1. Fr2ThAt6 (space group Fm-3m), Cl substituting for At, 1 in 24: DFT-PBEsol computed widest gap near the Fermi level 2.539 eV, computed gap between filled and empty levels 2.539 eV